Within r2SCAN, PuPoO4 (I4_1/amd, No. 141) is found to have a minimum polonium–oxygen bond distance d_min of 2.35 angstrom and a minimum plutonium–oxygen bond distance d_min of 2.35 angstrom.
Within r2SCAN+rVV10, LiPbVO4 (P2_1/m, No. 11) is found to have an effective mass of electrons of 2.00 m₀.
Within r2SCAN+U, La3YbCu2O8 (P4mm) is found to have a minimum copper–oxygen bond distance d_min of 1.97 angstrom, a minimum ytterbium–oxygen bond distance d_min of 2.26 angstrom and a minimum lanthanum–oxygen bond distance d_min of 2.36 angstrom.
Within r2SCAN+U, SrCeInBr6 (P-31c) is found to have an occupation n_4p per Br atom of 5.5 and a normalized first moment of the occupied Br 4p projected density of states about the VBM of -2.31 eV.
Within r2SCAN, La2ScMg (P4/mmm, No. 123) is found to have an average QTAIM charge of La of 0.40 e, an average QTAIM charge of Sc of -0.42 e and an average QTAIM charge of Mg of -0.38 e.
YCu5Al7 (Imm2, No. 44) was studied in r2SCAN, where its Re(ε) at 633 nm equals 2.0 and its dielectric loss factor ε″ at 633 nm wavelength equals 34.
Within r2SCAN+rVV10, CsLaCdSe3 (Cmcm, No. 63) is found to have an electron effective mass for density of states calculations of 0.31 m₀, an electron effective density of states (Nc) at room temperature of 4.2e+18 cm⁻³, a spacing of the two lowest CBs of 0.42 eV, a hole eff. mass of 2.0 m₀, a density-of-states mass md* for holes of 2.9 m₀ and an effective DOS Nv (T = 300 K) of 1.3e+20 cm⁻³.
Within r2SCAN+U, TiSb3(PO4)6 (R3, No. 146) is found to have a K0 of 55 GPa.
K2CuFe(CN)6 (C2/m) was studied in r2SCAN, where its Cu local moment equals 0.70 Bohr magnetons and its Fe local moment equals 0.05 Bohr magnetons.
LiSmGe (P-62m, No. 189) was studied in r2SCAN, where its Re(ε) at 633 nm equals 12 and its dielectric loss factor ε″ at 633 nm wavelength equals 21.
MnFeAs4 (P2/m, No. 10) was studied in r2SCAN, where its ħω_p equals 1.01 eV, its root mean square (RMS) electron velocity on the Fermi surface equals 2.67 ×10⁵ m/s, its ρ0 × λ equals 143 ×10⁻¹⁶ Ω m², its minimum unscreened plasma frequency equals 0.43 eV, its max. plasma freq. equals 1.52 eV and its ρ × λ (best axis) equals 68.2 ×10⁻¹⁶ Ω m².
Within r2SCAN, CrB-type ScSi (Cmcm) is found to have an occupation n_3d per Sc atom of 2.0, a mean energy of the filled scandium 3d states measured from the Fermi level of -1.88 eV, an occupation n_3p per Si atom of 3.1 and a mean energy of the filled silicon 3p states measured from the Fermi level of -3.32 eV.
C10H11NO2S (P-1) was studied in r2SCAN+rVV10, where its minimum hydrogen–nitrogen bond distance d_min equals 1.02 angstrom, its minimum carbon–hydrogen bond distance d_min equals 1.08 angstrom, its minimum carbon–oxygen bond distance d_min equals 1.23 angstrom, its minimum carbon–nitrogen bond distance d_min equals 1.35 angstrom, its C–C nearest-neighbor distance equals 1.38 angstrom and its minimum carbon–sulfur bond distance d_min equals 1.67 angstrom.
Within r2SCAN, Sr3Pt3Ga8 (Immm, No. 71) is found to have a CIE 1976 lightness of 80, a redness (a*) of 2, a b* coordinate in CIELAB colour space of 4 and a chroma in the CIE L*a*b* colour space of 4.
Within r2SCAN, Ti3NiIr2GaAl2 (Amm2, No. 38) is found to have an interband ε2 at 0.5 eV of 5.5, an interband ε2 at 0.75 eV of 15, an interband ε2 at 1 eV of 39, an interband ε2 at 1.25 eV of 44, an interband ε2 at 1.5 eV of 37 and an interband ε2 at 2 eV of 26.
Within r2SCAN+rVV10, BaPb4S5 (Immm) is found to have a theoretical bandgap of 1.30 eV.